Calculated properties

r2SCAN+rVV10 predicts that the (152) facet of orthorhombic Mg2CdZn2Se5 [Imm2] (terminated by Mg2CdZn2Se5 over Mg2CdZn2Se5, from the bulk band edges) has an electron affinity χ of 4.0 eV.
r2SCAN with HSE06 band edges predicts that silicon on the beryllium site in tetragonal BeCdSi2P4 [I-4] (remark: further charges may be stable) has a PL band width W(300 K) for hole capture by the +1 state of 0.32 eV.
r²SCAN predicts that a neutral vacant barium site in orthorhombic BaZnOS [Cmcm] (Ba-rich regime) has an E_f of 7.2 eV.
r²SCAN predicts that the (111) facet of cubic TaMnRuRh [F-43m] (terminated by Rh over Ta) has a work function of 4.4 eV.